When the (001) surface of Ti2Rh (I4/mmm) (14.5 Å film) is calculated with DFT (PBEsol), the mean density of states in a window of roughly ±0.2 eV centred on E$_F$ is 1.210 states/eV per atom.
We ran DFT (PBEsol) on the Sn$_2$MnTe$_4$ (100) surface (#12) (13.5 Å slab) and found that its workfunction is 4.42 eV.
We ran r2SCAN meta-GGA on CdO (Fm-3m) (remark: doubtful: the average over energy may be far from the value at the Fermi level itself, and can even change the other way) and found that its mean density of states in a window of roughly ±0.4 eV centred on E$_F$ is 0.168 states/eV per atom.
When Co$_2$AgCu (#166) is calculated with r2SCAN meta-GGA, the average volume per atom is 12.9 A^3/atom.
We ran DFT (PBEsol) on a neutral Se vacancy (site 3 of 3) in CoCr2SSe3 (P1) (28-atom cell) (remark: doubtful) and found that its mean density of states in a window of roughly ±0.4 eV centred on E$_F$ is 0.685 states/eV per atom, its spin polarization P close to the Fermi level is 2.90 %, its net spin magnetic moment per cell is 0.967 μB and its largest single-site spin moment (m$_{max}$) is 2.692 μB.
When a neutral B interstitial in PdCo7Si2Ge2 (Pm) (24-atom cell, from the pure elements) is calculated with DFT (PBEsol), the energy of formation is 1.09 eV.
We ran r2SCAN meta-GGA on a (010)-oriented film of Ru$_2$PtGa$_3$ (~13 Å slab cut parallel to {110} of the cubic parent structure, with Fe occupying the outermost Ru sites) and found that its workfunction is 4.53 eV.
We ran HSE06 hybrid DFT on substitutional aluminum on the gallium site (next to 4 P) in In$_5$Ga$_2$P$_6$As (#160) (substituted fraction x = 1/6) and found that its computed maximum gap around the Fermi energy is 0.986 eV and its computed ε(lowest unoccupied) − ε(highest occupied) is 0.986 eV.
We ran DFT (PBEsol) on the BaS$_2$ (010) surface (#15) (9.4 Å slab) and found that its conduction band minimum below the vacuum level is 2.65 eV.
We ran HSE06 hybrid DFT on the MoVC$_2$ (10-10) surface (#164) (12.4 Å slab) and found that its mean density of states in a window of roughly ±0.2 eV centred on E$_F$ is 0.433 states/eV per atom.
We ran r2SCAN+rVV10 on a neutral Zn vacancy in H2ZnSO5 (C2/c) (36-atom cell) and found that its net spin magnetic moment per cell is 2 μB and its largest single-site spin moment (m$_{max}$) is 0.266 μB.
When substitutional indium on the germanium site in YGe (#62) (substituted fraction x = 1/16) is calculated with r2SCAN+SOC, the mean density of states in a window of roughly ±0.4 eV centred on E$_F$ is 0.459 states/eV per atom.
When the NiCu$_3$ (110) surface (#123) (7.1 Å slab) is calculated with r2SCAN+rVV10, the mean density of states in a window of roughly ±0.2 eV centred on E$_F$ is 0.574 states/eV per atom.
We ran DFT-LDA on In2SnBr2I2 (P-1) and found that its computed maximum gap around the Fermi energy is 1.142 eV and its computed ε(lowest unoccupied) − ε(highest occupied) is 1.142 eV.
When GaAl3As2Sb2 (Pm) is calculated with r2SCAN meta-GGA, the cell length a is 5.896 angstrom, the lattice constant b is 4.187 angstrom, the lattice parameter c is 8.392 angstrom, the theoretical density is 4.360 g cm⁻³, the mean nearest-neighbor separation is 2.508 angstrom and the cell angle beta (conventional cell) is 90.05 degrees.
When substitutional selenium on the sulfur site in WC-type HfS (substituted fraction x = 1/18) is calculated with r2SCAN+SOC (remark: doubtful: it includes the strain energy of another functional's geometry), the ΔE$_{sub}$ is 0.91 eV.